{"formula": "InAlO3", "sg": "R3c, no. 161", "xc": "r2SCAN+rVV10", "calculated energy gap [eV]": 3.13}
{"formula": "MnGaAlTe3Se", "sg": "P1", "xc": "HSE06", "calculated energy gap [eV]": 2.07}
{"formula": "BiFeSiO5", "sg": "C2/c, no. 15", "xc": "HSE06", "calculated energy gap [eV]": 3.57}
{"formula": "CrThS3", "sg": "Pnma, no. 62", "xc": "HSE06", "calculated energy gap [eV]": 2.00}
{"formula": "B2 HfCo", "sg": "Pm-3m", "xc": "r2SCAN", "calculated energy gap [eV]": 0.00}
{"formula": "Sr2RuO5", "sg": "P21/c", "xc": "HSE06", "calculated energy gap [eV]": 2.61}
{"formula": "Cu6Tc5O16", "sg": "C2, no. 5", "xc": "r2SCAN+U+rVV10", "calculated energy gap [eV]": 0.19}
{"formula": "Ag2RuCO2F6", "sg": "P-1, no. 2", "xc": "HSEsol", "calculated energy gap [eV]": 2.34}
{"formula": "YIrWO6", "sg": "P21/c, no. 14", "case": "without spin polarization", "xc": "r2SCAN", "calculated energy gap [eV]": 1.92}
{"formula": "BaO (barium oxide)", "sg": "P63mc, no. 186", "expt.": "BaO (Fm-3m): band gap 4.2 eV (single crystal)", "xc": "r2SCAN", "calculated energy gap [eV]": 2.62}
{"formula": "Ga2Te3 (gallium(III) telluride)", "sg": "Cc, no. 9", "expt.": "Ga2Te3 (defect zincblende, F-43m): band gap 1.35 eV", "xc": "r2SCANh", "calculated energy gap [eV]": 1.44}
{"formula": "La12Cu5AlSi3Se9S19", "sg": "P1, no. 1", "xc": "HSE06", "calculated energy gap [eV]": 2.53}
{"formula": "SrScZrN3", "sg": "P63mc, no. 186", "xc": "r2SCAN", "calculated energy gap [eV]": 0.93}
{"formula": "α-silver gallium oxide", "sg": "R-3m, no. 166", "expt.": "band gap 2.38 eV (α, delafossite)", "xc": "HSE06", "calculated energy gap [eV]": 2.05}
{"formula": "SrNbN2", "sg": "Pmmn, no. 59", "xc": "r2SCAN", "calculated energy gap [eV]": 0.00}
{"formula": "CaTi4O9", "sg": "P4/n, no. 85", "xc": "HSE06", "calculated energy gap [eV]": 4.36}
{"formula": "CaPd2O2(SeO4)", "sg": "P-1, no. 2", "xc": "r2SCAN", "calculated energy gap [eV]": 0.34}
{"formula": "Na3AgPd2Te4", "sg": "Pmn21, no. 31", "xc": "HSE06", "calculated energy gap [eV]": 1.10}
{"formula": "K4Mo2O7(O2)", "sg": "Cm, no. 8", "xc": "HSE06", "calculated energy gap [eV]": 4.83}
{"formula": "FeOsO4", "sg": "P-421m", "xc": "HSE06", "calculated energy gap [eV]": 1.33}
{"formula": "Ga2O3 (gallium oxide)", "sg": "Fddd, no. 70", "expt.": "Ga2O3 (C2/m): band gap 4.9 eV (direct)", "xc": "DD-RSH-CAM with spin-orbit coupling", "calculated energy gap [eV]": 5.59}
{"formula": "Au3GaO4", "sg": "C2", "xc": "HSE06", "calculated energy gap [eV]": 0.96}
{"formula": "alpha-quartz SiO2", "sg": "P3121", "expt.": "band gap 9.0 eV (quartz, approximate)", "xc": "r2SCAN+U", "calculated energy gap [eV]": 6.59}
{"formula": "CaAgCu2Co2Ge2O12", "sg": "Pnnn, no. 48", "xc": "HSE06", "calculated energy gap [eV]": 1.49}